First-principles data

formula; case; theory; remark; ⁶⁷Zn C_Q [MHz]; EFG asymmetry parameter η
InGaZnO4 (amorphous, low density, 5.24 g/cm³); Zn atom (bonded to 4 O at 1.94 to 2.14 Å), defect-free quenched configuration #8; DFT-r2SCAN; "such values missed their lab check; a learned potential made the glass"; 29.4; 0.53